According to r²SCAN, rhombohedral Ca₃Ni₈Cu [R3m] has a nearest-neighbour Ni–Ni distance of 2.40 Å, a minimum Ni–Cu interatomic distance of 2.72 Å and a minimum Ca–Ni interatomic distance of 2.75 Å.
According to r²SCAN+rVV10, triclinic Pb(AsF₆)F [P-1] has an electron effective mass at 6° from the b axis of 0.66 m_0, an effective mass of electrons at an angle of 8° to the crystallographic a axis of 1.3 m_0 and an electron effective mass along a direction 3° from the reciprocal axis c* of 2.3 m_0.
According to r²SCAN, Fe3Ge [Pm-3n] has an elastic constant C11 of 360 GPa, an elastic constant C12 of 63.6 GPa and an elastic constant C44 of 39.7 GPa.
At the r²SCAN+rVV10 level, monoclinic C₂H₄N₄O [P2₁/c] shows a minimum H–N interatomic distance of 1.02 Å, a minimum C–H interatomic distance of 1.10 Å, a nearest-neighbour N–N distance of 1.13 Å and a minimum C–O interatomic distance of 1.24 Å.
At the r²SCAN+U level, triclinic VOF₂ [P1] shows an effective mass of holes at 10° to the a-axis of 2.6 m_0 and a hole effective mass at 10° from the normal to the ac plane of 9.6 m_0.
According to r²SCAN+rVV10 shifted to the HSE06 gap, monoclinic NaInSn₂F₈ [P2/m] has a static index of refraction (electronic only) of 1.70, an optical dielectric constant of 2.90, an index of refraction at 589 nm of 1.74, a Δn(λ → ∞) of 0.064, a refractive-index anisotropy at 589 nm of 0.078 and an Abbe coefficient of 24.
At the r²SCAN+U+rVV10 level, MnBr2 [P-3m1] shows a largest on-site spin moment (sphere-integrated) of 4.57 Bohr magnetons. When it is measured, the ordered moment is 5 μB (CdI2 type, for Mn).
According to r²SCAN+rVV10, PdNF [P-1] has a Pd 4d orbital occupancy per atom of 8.7, an occupied Pd 4d band centre relative to E_F of -2.76 eV, a N 2p orbital occupancy per atom of 2.8, an occupied N 2p band centre relative to E_F of -7.94 eV, a F 2p orbital occupancy per atom of 5.6 and an occupied F 2p band centre relative to E_F of -5.00 eV.
According to r²SCAN, trigonal Ba₇Al₁₃ [P-3m1] has a mean Bader atomic volume of barium of 28.1 Å³ and a mean Bader atomic volume of aluminum of 26.9 Å³.
According to r²SCAN+rVV10, Cu3InTe4 [P-4m2] has a spectral reflectance R(λ) at 450 nm of 20 %, a spectral reflectance R(λ) at 550 nm of 23 %, a spectral reflectance R(λ) at 633 nm of 20 % and a spectral reflectance R(λ) at 650 nm of 20 %.
At the r²SCAN level, tetragonal NiGa₂ [I4/mmm] shows a N_3d(E_F) of Ni in states/(eV·Ni atom) of 0.39, a N_4s(E_F) of Ga in states/(eV·Ga atom) of 0.044 and a N_4p(E_F) of Ga in states/(eV·Ga atom) of 0.27.
According to r²SCAN, orthorhombic FeCoGe₄ [Cmmm] has an average volume per atom of 16.6 A^3/atom.
At the r²SCAN level, orthorhombic Cr₃Rh₅ [Cmmm] shows a shear modulus G of 126 GPa, an E of 315 GPa, a Poisson's coefficient ν of 0.25, a ρ of 10.2 g/cm^3, a bulk modulus of 208 GPa and a universal anisotropy factor A_U of 0.63.
At the r²SCAN level, hexagonal NiSn [P6₃/mmc] shows a CIELAB lightness L* of 79, a CIE a* of -4, a colour coordinate b* of 7 and a chroma C* of 8.
At the r²SCAN level, Rb3AgCd2F9 [P-3m1] shows a minimum Cd–F interatomic distance of 2.20 Å, a minimum Ag–F interatomic distance of 2.21 Å and a minimum Rb–F interatomic distance of 3.07 Å.
According to r²SCAN, RbBa4F10 [I4/mmm] has a largest on-site spin moment (sphere-integrated) of 0.25 Bohr magnetons.